First-principles data

Compound & Case & Method & Remark & Result \\
\hline
OH-terminated amorphous TiO$_{2}$ (4.1 OH nm⁻²) & MoCl5 adsorbed on a full inhibitor layer of ethanol (bound by EtOH + OH* → C2H5O* + H2O; 4.1 per nm²), less one molecule per cell,, simulation cell cross-section 1.46 nm² & r2SCAN+rVV10 & one patch of a glass that a learned potential made & closest Cl···Ti contact, Cl of the molecule to Ti of the surface 2.58 angstrom; shortest distance from the molecule's Mo to an inhibitor's O 2.03 angstrom; z(Mo, precursor) − z(top heavy atom, undisturbed layer) 0.5 angstrom; q$_{Bader}$ of the adsorbed molecule -0.21 e \\
clean TiN(100) & MoCl5 adsorbed on a full inhibitor layer of hexafluoroacetylacetone (enol) (bound by Hhfac → C5HO2F6* + ½ H2; 2.8 per nm²), less one molecule per cell,, simulation cell cross-section 1.78 nm² & r2SCAN+rVV10 & - & closest Cl···Ti contact, Cl of the molecule to Ti of the surface 2.36 angstrom; z(Mo, precursor) − z(top heavy atom, undisturbed layer) -3.1 angstrom; q$_{Bader}$ of the adsorbed molecule -1.21 e \\